formula & space group & system & functional & result \\
\hline
Ba₂GeO₄ & Pnma, #62 & at 300 K & DFT (r2SCAN) & heat-carrier mean free path (median) 12 nm; median group speed of heat-conducting phonon modes 1.8 km/s; median phonon lifetime (heat-carrying modes) 7.0 ps \\
GaTiF₆ & P-1, #2 & - & r2SCAN+U and HSE06 & highest infrared-active longitudinal optical mode frequency 691 cm⁻¹ \\